First-principles data

formula & space group & theory & remark & elongation of the Wulff shape & Wulff shape flatness & percentage of total facet area from the dominant form in the equilibrium morphology [%] & weighted surface energy γ̄ (Wulff shape) [J/m2] & ΔE_f (5 nm particle) [eV per atom] & equilibrium morphology sphericity \\
\hline
monoclinic TlNb8Hf4Si12Sb8Te4 & Cm, no. 8 & r2SCAN+rVV10 & with most of the surface rearranged & 1.04 & 6.24 & 76 & 0.54 & -0.419 & 0.56 \\